First-principles data

At the r²SCAN+rVV10 with HSE06 band edges level, a Cl interstitial defect (Clᵢ) in BiSbTe₃ (P2/m) (ordered alloy, at the chemical-potential limit that minimizes the defect formation energy, μ_Cl = -1.47 eV referenced to the element) (remark: an unsure finite-size correction; a lower state may be missing; not converged with the cell's size; not checked against measurements) shows a defect formation energy at the valence band maximum (q = +1) of 1.50 eV, a defect formation energy at the valence band maximum (q = -1) of 1.94 eV and a defect formation energy with EF halfway between the VBM and CBM of 1.64 eV.
At the harmonic transition-state theory on rev-vdW-DF2 level, the reaction Ir(acac)3* → Ir(acac)2* + acac* on Ir(111) precovered with 3.7 CO per nm² (1.61 nm² cell, acac: acetylacetonate) (remark: this method missed its lab check on clean surfaces' barriers; DFT didn't follow the whole path; may be too fast, as any rise to the separated fragments isn't counted) shows a lg(k_fwd/s⁻¹) at 200 °C of -0.7, a lg(k_fwd/s⁻¹) at 300 °C of 1.8 and a lg(k_fwd/s⁻¹) at 400 °C of 3.5.
According to r²SCAN+rVV10 with HSE06 band edges, interstitial B in GeAsSe (Pnna) (in the growth that favours it most, with chemical potentials relative to the elements of -0.22 eV for B) (remark: a lower state may be missing; not checked against measurements) has a defect formation energy at the valence band maximum (q = 0) of 2.37 eV, a defect formation energy at the valence band maximum (q = -2) of 5.68 eV and a defect formation energy at the valence band maximum (q = -3) of 7.67 eV.
According to HSE06, interstitial O near the Si₄O₅N₂/Si(001) interface (d = 2.7 Å into a-Si₄O₅N₂ (interface 1), coordination 1 N + 1 Si for charge 0 and 2 Si for charge -2) (remark: one site in one model) has a M_tot (spin) for charge state -2 of 0.00 μB, a length of the shortest bond formed by the O atom, with Si, charge state -2 of 1.657 Å and an IAO-based partial atomic charge on O at total charge -2 of -0.95 e.
According to transition-state theory with Eckart tunneling on ωB97M-V//ωB97X-D3(BJ), the gas-phase protolysis Ti(OH)2Br2 + H2O → Ti(OH)3Br + HBr (remark: this method missed its lab check on rates) has a log10 rate constant (cm3 molecule-1 s-1, 100 °C, high-P limit) of -16.9, a log10 rate constant (cm3 molecule-1 s-1, 200 °C, high-P limit) of -16.2, a log10 rate constant (cm3 molecule-1 s-1, 300 °C, high-P limit) of -15.7 and a log10 rate constant (cm3 molecule-1 s-1, 400 °C, high-P limit) of -15.4.
At the r²SCAN on HSE06 geometries level, C on N's site next to a vacancy of N in BN (F-43m) (charge +1, spin 1/2, about Cs symmetry, nucleus: N with 4 B at 1.56 to 1.57 Å, 6.64 Å from the atom with the most spin) (remark: in a test radical the isotropic part was over 25% off the all-electron value) shows an isotropic ¹⁴N hfcc of 2.26 MHz and a ¹⁴N dipolar HFCC A_dip (A∥ = A_iso + 2A_dip) of 0.38 MHz.
According to B3LYP-D4/C-PCM with no outer waters, [Zr(C₆H₅O)(OH)(H₂O)₆]²⁺(aq) (dodecahedral, singlet, ligand bound by 1 phenolic O; ligand, in any protonation state: phenolate) has a maximum harmonic frequency ω_max of 3822 cm^-1.
According to PBEsol on HSE06 geometries, a defect pair of Ga-site Sn and Ga-site Ca (Sn(Ga)–Ca(Ga)) in beta-gallium oxide (charge +1, spin 1/2, on the Ga site with 6 O at a mean 2.00 Å and the Ga site with 6 O at a mean 2.00 Å, about C1 symmetry, nucleus: Ga with 6 O at 1.94 to 2.08 Å, 4.38 Å from the atom with the most spin) (remark: the isotropic part lacks core polarization) has a ⁶⁹Ga isotropic hyperfine coupling of -12.4 MHz and an axial hyperfine coupling constant b of ⁶⁹Ga (with A∥ = a + 2b) of 0.83 MHz.
According to HISS, Cl_i defect in amorphous In-Ga-Zn oxide, cation ratio In:Ga:Zn = 1:2:1 (remark: a learned potential made the glass; not checked against measurements; a lower hop is often missed; one hop doesn't show how mobile it is) has a site-to-site σ of the lowest single-hop barrier, Cl moving in charge state -1 of 1.02 eV.
At the B3LYP-D4/C-PCM level, the aqueous cleavage of the Si-H bond of Si(CH3)3-H (a cluster model of hydrogen-rich SiC or SiCO) by water (adduct-free direct route in pure H₂O, 3 explicit waters in addition to the reactants) (remark: this method missed its lab check) shows a free-energy increase ΔG at 25 °C between the two states identified by ωB97M-V as setting the barrier of 168.1 kJ mol⁻¹.
According to HSE06 on r²SCAN geometries, Si on As's site at the Ga core of the perfect 60° dislocation in gallium arsenide (F-43m) (Burgers vector 1/2⟨110⟩, line along ⟨110⟩, glide plane (111), core structure: glide set, with a 5/7 ring and a single period, one defect per 16.0 Å of line) (remark: the same calculation in r2SCAN missed its lab check in Si; includes the potential of a charged line, which depends on the cell) has a dislocation binding energy of the defect with charge -1, positive if attractive of 0.40 eV.
At the r²SCAN+rVV10 on rescaled rev-vdW-DF2 geometries level, inward transport of hydrogen atoms at the (100)-oriented molybdenum surface (weakest-bound of 8 H adatoms per supercell (10.1 atoms/nm²), from its preferred subsurface site in the top 2.15 Å to its preferred site 2.15 to 4.3 Å below the surface, others still adsorbed) (remark: not checked against measurements) shows an overall activation barrier Ea (not ZPE-corrected) of 0.43 eV.